zinc blende AlN with Zn on 4.17% of the cation sites and V on 2.08% of the cation sites (stress-free, one quasi-random Al45Zn2VN48 cell) was studied in LDA (remark: the same calculation in HSE06 missed its lab check), where its calculated E_gap (counting any defect levels) equals 0.59 eV.
Within transition-state theory on ωB97M-V//PBE0-D3(BJ) with Lindemann falloff, the gas-phase reaction AlH2(dmap) → AlH2(CH3N(CH2)CH3) + CH3CHO (dmap: 1-dimethylamino-2-propoxide) (remark: this method missed its lab check on main-group rates; the saddle lies below the separated products) is found to have a log10 of the rate constant in s⁻¹ at 300 °C in 100 Pa of N2 of -8.5.
Ti-doped monoclinic HfO2 (P21/c) with 9.38% of cation sites substituted (fully relaxed, single Hf29Ti3O64 SQS) was studied in r2SCAN (remark: not checked against measurements), where its pseudocubic short-axis length equals 5.087 Å, its intermediate pseudocubic lattice constant equals 5.154 Å and its max(apc, bpc, cpc) equals 5.284 Å.
Within PBEsol, polar orthorhombic (Pca21) ZrO2 with La on 6.25% of the cation sites, Al on 6.25% of the cation sites and compensating vacancies on 3.12% of the O sites (stress-free, one quasi-random Zr28La2Al2O62 cell) (remark: not checked against measurements; the polar phase is strongly distorted) is found to have an a-axis lattice parameter of 5.259 Å, a lattice constant b of 5.085 Å and a unit-cell edge c of 5.113 Å.
P42/nmc-phase ZrO2 with 1.56% O-site vacancies left uncompensated (Zr32O63 supercell, zero stress) was studied in r2SCAN+rVV10 (remark: this method missed its lab check), where its energy relative to the polar o-phase (Pca2_1) equals 24.0 meV per formula unit.
Within HSE06 on r2SCAN geometries, an O atom (bonded to 1 In and 3 Zn at 1.99 to 2.13 Å) in a-InZnO (In:Zn = 1:1) (melt-quench model no. 3, without defects) (remark: such values missed their lab check; a learned potential made the glass) is found to have a C_Q(¹⁷O) of -3.05 MHz.
Within r2SCAN, an O atom (bonded to 1 In, 1 Ga and 1 Zn at 1.83 to 2.11 Å) (the lower in coupling of 2 such) in amorphous InGaZnO4 with a low mass density of 5.53 g cm⁻³ (melt-quench model no. 4, without defects) (remark: such values missed their lab check; a learned potential made the glass) is found to have a C_Q(¹⁷O) of 4.35 MHz and an asymmetry ηQ of the quadrupole coupling tensor of 0.72.
Within r2SCAN, an O atom (bonded to 2 In and 2 Zn; 3.19 Å from the defect) at an O vacancy holding one H (charge +1; as H on metal; the missing O was bonded to 1 In, 1 Ga and 2 Zn; nearest metals In at 2.0 Å, Zn at 2.3 Å, Zn at 2.4 Å, Ga at 2.7 Å and Zn at 3.5 Å) in a-InGaZnO (In:Ga:Zn = 1:1:2) (remark: such values missed their lab check; a learned potential made the glass; includes a lasting rearrangement of the glass) is found to have a C_Q(¹⁷O) of -3.01 MHz and an asymmetry ηQ of the quadrupole coupling tensor of 0.59.
the gas-phase dissociation Cu(nacnac)(CO)⁻ → Cu(CO)⁻ (as loosely held pieces) + nacnac (nacnac: N,N'-dimethyl-2,4-pentanediiminato) was studied in ωB97M-V//ωB97X-D3(BJ) (remark: not checked against measurements; a ground state's spin is unsure; more diffuse functions might bind the anion more; the ion is at best metastable), where its D(0 K) equals 3.31 eV.
aqueous H2O2 oxidation of the Si–H bond in the SiGe model cluster Si(GeH3)F2–H (3 extra explicit H2O, [etchant] = 1 M, multistep oxidation pathway) was studied in LC-ωPBE-D3(BJ)/SMD//B3LYP-D4 (remark: this method missed its lab check), where its ΔG‡ at 25 °C (maximum rise in G from the reactants or any prior minimum) equals 112.5 kJ/mol and its log10 of the pseudo-first-order Eyring rate constant per bond in s⁻¹ at 25 °C and 1 mol/L etchant equals -6.9.
TaNi2Te3 (P2_1/m, monoclinic) (geometry optimized at the r²SCAN level, axis convention b < a < c) was studied in LAK + Boltzmann transport with a constant mean free path (remark: the same calculation in r2SCAN missed its lab check; without dispersion, so weakly bound layers or chains may lie too far apart; the mean Hall coefficient's sign depends on the scattering that is assumed; so anisotropic that a polycrystal's value can lie far from the mean; numerically unsure, as it hardly conducts in one direction), where its ordinary Hall effect (OHE) coefficient averaged over orientations at 295 K (weak field, negative for electrons) equals 9.37 ×10⁻¹⁰ m³/C.
A vacancy of Sn in rutile SnO2 (P42/mnm) (charge -3, spin 1/2, about C1 symmetry, nucleus: Sn with 6 O at 2.01 to 2.08 Å, 2.06 Å from the atom with the most spin) was studied in DD-PBE0 on HSE06 geometries (remark: the isotropic part lacks core polarization), where its isotropic component of the tin-119 hyperfine tensor equals 242 MHz and its ¹¹⁹Sn dipolar hyperfine coupling T (A∥ = a_iso + 2T) equals 5.27 MHz.
Within harmonic transition-state theory on RPBE//rev-vdW-DF2, the reaction CHCHCHC* + O* → CCHCHC* + OH* on the Ni(111) surface is found to have a log10(kf/s⁻¹) at 200 °C, per site at unit coverages of 1.2, a log10(kf/s⁻¹) at 300 °C, per site at unit coverages of 3.4, a log10(kf/s⁻¹) at 400 °C, per site at unit coverages of 5.0 and a 300 °C reverse rate constant per site at unit coverages, log10(k/s⁻¹) of 4.5.
Within HSE06 (partly with r2SCAN force constants) + T-matrix, a platinum atom occupying a silicon lattice site in 3C-carborundum (F-43m, cubic) (net charge +2 e) (remark: not checked against measurements; the defect's scattering is probably a little low; a weak resonance can come from the cell's size; from a small supercell, whose images affect the defect strongly) is found to have a resonant frequency of phonon–defect scattering of 3.4 THz.
Within r2SCAN, a fluorine atom occupying an oxygen lattice site neighboring a fluorine atom occupying an oxygen lattice site in monoclinic hafnium dioxide (most stable geometry for each charge state) (remark: the supercell may bias an open shell's anisotropy; not checked against measurements) is found to have a dΔE_f/dε for (001) in-plane biaxial strain (positive in tension), q = -1, εF = 0 at the VBM of 20 meV/% and a formation energy strain slope, uniaxial tension ∥ [100], q = -1, EF − E_VBM = 0 of 26 meV/%.
Within r2SCAN, F at the Σ9 (221)[1-10] symmetric tilt boundary in face-centred cubic Cu (substitutional solute on the Cu site, 2.61 atoms nm⁻²) is found to have a d_min(F-Cu) of 2.01 Å, a Bader partial charge on the F solute of -0.76 e and a normal expansion relative to the clean grain boundary of 0.00 Å.
A surface Ti atom (bonded to 8 Si, and to Cl and Al of the adsorbate; 0.1 Å above the adsorbate-free surface's top heavy atom) beside reacted AlCl3 (inserted into a surface bond) on bare (001) surface of C54-TiSi2 (coverage = 0.64/nm2) was studied in r2SCAN+rVV10 (remark: the thin slab distorts; the surface is metastable, as it has a lower form; other products may be lower), where its smallest bond length d(Ti–Si) equals 2.56 Å, its d_max(Ti–Si) equals 2.86 Å, its d(Ti–Cl_ads) equals 2.56 Å and its d(Ti–Al_ads) equals 3.04 Å.
An Al atom (in AlCl; bonded to Cl, and to 4 Mo of the surface) of reacted AlCl3 (split into AlCl (on Mo) and 2 × Cl (on Mo)) on bare Mo(110) (coverage 0.89 per nm²) was studied in PBEsol ΔSCF on r2SCAN+rVV10 geometries (remark: not checked against measurements; other products may be lower), where its work-function-corrected Al 2p3/2 binding energy shift vs. Al with 3 bonded Cl neighbours in AlCl3 vapour (Φ of the adsorbate-free surface added) equals -5.08 eV.
the gas-phase dissociation SiCl3(dmp)⁺ → SiCl3⁺ + dmp (dmp: 3-dimethylaminopropyl) was studied in ωB97M-V//ωB97X-D3(BJ) (remark: not checked against measurements), where its D(0 K) equals 4.05 eV.
the reaction AlH3(N(CH3)3)* → AlH2(N(CH3)3)* + H* on Al/Rh-terminated RhAl(110) was studied in harmonic transition-state theory on optB88-vdW//rev-vdW-DF2 (remark: the same calculation in rev-vdW-DF2 missed its lab check on barriers; it probably has a faster way to split), where its log10 of the forward rate constant in s⁻¹ at 200 °C equals 12.7, its log10 of the forward rate constant in s⁻¹ at 300 °C equals 12.8, its log10 of the forward rate constant in s⁻¹ at 400 °C equals 12.9, its 300 °C reverse rate constant per site at unit coverages, log10(k/s⁻¹) equals 12.4 and its base-10 logarithm of the reactive sticking coefficient at 300 °C equals 0.0.
Within r2SCAN-D4/SMD//B3LYP-D4 with no outer waters, the aqueous conversion of [Zn(HO2)3(H2O)2]⁻ (trigonal bipyramidal, singlet, ligand bound by 3 O, protonated at O ×3) to [Zn(HO2)(H2O2)2(OH)2]⁻ (trigonal bipyramidal, singlet, ligand bound by 1 O and 2 OH, protonated at O ×3 and coordinated O ×2) (balanced by liquid water; ligand, in any protonation state: peroxide) (remark: not checked against measurements) is found to have a standard Gibbs energy change (ΔG°, 25 °C) of -8.0 kJ/mol.
Within PBEsol, the perovskite modification of SrTiO3 ((001) film at +3% biaxial strain, space group Ima2, pseudocubic axes a ≤ b, single domain at 0 K and fixed strain) (remark: the same calculation in r2SCAN+rVV10 missed its lab check; the cell is polar, so this may be a frozen ferroelectric's response; omits the quantum motion that keeps real SrTiO3 non-polar) is found to have a secant permittivity along the film normal between ±1 MV/cm of 68.0, a P_ind normal to the film (E = 1 MV/cm) of 5.93 μC/cm² and a dielectric energy storage density under a field of 1 MV/cm perpendicular to the film of 2.93 J/cm³.
a two-atom system of uncharged In and Ba in free space (lowest-energy state found, zero impact parameter, as a function of c.m. collision energy) was studied in scalar-relativistic LDA (remark: not checked against measurements), where its minimum approach distance at an energy of 1 eV equals 2.388 Å, its minimum approach distance at an energy of 3 eV equals 2.199 Å, its minimum approach distance at an energy of 10 eV equals 1.902 Å, its minimum approach distance at an energy of 30 eV equals 1.600 Å, its minimum approach distance at an energy of 100 eV equals 1.267 Å and its minimum approach distance at an energy of 300 eV equals 0.999 Å.
Within ωB97X-D3(BJ), gaseous MoF5(SMe) (name: pentafluoro(methanethiolato)molybdenum) is found to have a widest angle at molybdenum between Mo–F and Mo–S bonds of 165 deg.